## ordered In0.5Ga0.5As, As primary knock-on atom (PKA), CuAu-ordered zinc blende lattice, site with 2 Ga and 2 In neighbours, 144-atom simulation cell at 0 K, 9.95 eV recoil launched about 3° from [1-11] and 5° from the nearest bond direction, its line passing 0.2 Å from the Ga atom 2.5 Å in front, single trajectory
r2SCAN molecular dynamics results
potential energy over the perfect crystal's (at 61.89 fs): 3.40 eV
potential energy over the perfect crystal's (at 90.39 fs): 5.91 eV
potential energy over the perfect crystal's (at 137.12 fs): 6.71 eV
potential energy over the perfect crystal's (at 204.62 fs): 7.50 eV
potential energy over the perfect crystal's (at 302.12 fs): 6.86 eV
potential energy over the perfect crystal's (at 452.12 fs): 6.89 eV

## non-crystalline La2Si2O7, reaction Si-O + CH3OH → Si-OCH3 + H-O of one molecule with one Si-O bond, minimum encountered when sampling such bonds
r2SCAN+rVV10 results
remark: this method missed its lab check on reaction energies; a learned potential made the glass; the search is unsure in glasses with a metal; includes a lasting rearrangement of the glass
reaction energy (from the free gas and the empty glass, negative if favourable): -0.87 eV

## the gas-phase abstraction Rh(EtCp)(CO)2 + H → Rh(cyclo[C(CHCH3)CHCHCHCH])(CO)2 + H2
transition-state theory with Eckart tunneling on PW6B95-D3(BJ)//ωB97X-D3(BJ) results
remark: not checked against measurements
log10 of the rate constant in cm³ molecule⁻¹ s⁻¹ (100 °C, high-pressure limit): -12.7
log10 of the rate constant in cm³ molecule⁻¹ s⁻¹ (200 °C, high-pressure limit): -12.4
log10 of the rate constant in cm³ molecule⁻¹ s⁻¹ (300 °C, high-pressure limit): -12.1
log10 of the rate constant in cm³ molecule⁻¹ s⁻¹ (400 °C, high-pressure limit): -11.8

## amorphous mixed oxide of indium, gallium and zinc in the atomic proportions 3:1:1, Zn atom (bonded to 4 O; 2.42 Å from the defect) at an O vacancy with one H 2.7 Å away (charge -1; as H on metal; the missing O was bonded to 4 In; the metals nearest to the vacant site are In at 1.9 Å, In at 2.3 Å, In at 2.6 Å, In at 2.7 Å and In at 2.8 Å)
DFT (r2SCAN) results
remark: not checked against measurements; a learned potential made the glass; it may ionize in a larger cell; metals trap two of the electrons, and in HSE06 such forms are almost never as stable as charge +1; without the cell's charged background, about 0.2 eV higher per unit of positive charge; with the core hole its sign may differ
initial-state Zn 1s binding-energy shift (relative to its element's mean in the defect-free film): -0.36 eV
initial-state Zn 1s binding-energy shift (relative to the same atom without the defect): -0.28 eV

## CH3F* dissociation to CH3* + F* at the (100) surface of iridium
optB88-vdW//rev-vdW-DF2 results
remark: not checked against measurements
reaction energy (each species adsorbed separately): -0.71 eV

## zinc-blende GaP in F-43m, no. 216, Au interstitial (Au_i)
r2SCAN with HSE06 band edges results
remark: a lower state may be missing; spin-orbit coupling matters here, and is left out; less sure for a partly filled d or f shell; a charge may not be stable
transition level above valence band (+1/0): 1.47 eV
transition level below conduction band (+1/0): 0.79 eV
transition level above valence band (0/-1): 1.50 eV
transition level below conduction band (0/-1): 0.76 eV

## Al vacancy near the interface of pseudomorphic Al0.25Ga0.75N on GaN(0001), Al0.25Ga0.75N side, 4.2 Å from interface 1, adjacent GaN (0001) with Ga polarity, 4 N bonded site
hybrid DFT (HSE06) results
remark: one site in one model; the defect moves or rebonds away from this site
net spin moment (charge state +4): 1 μB
shortest distance across the vacancy, N-N (charge state +4): 1.26 Å
largest Hirshfeld spin of one atom, on N (charge state +4): 0.76 μB

## HfSiO4 in I41/amd, no. 141, Mn on the Hf site (Mn_Hf), charge +2, spin 5/2, about Cs symmetry, nucleus: O with 1 Si at 1.66 Å, 1 Mn at 1.85 Å and 1 Hf at 2.21 Å, 1.85 Å from the atom with the most spin
r2SCAN on HSE06 geometries results
remark: in a test radical the isotropic part was over 25% off the all-electron value
isotropic ¹⁷O hyperfine coupling a: 0.23 MHz
axial ¹⁷O hyperfine coupling b (A∥ = a + 2b): 2.73 MHz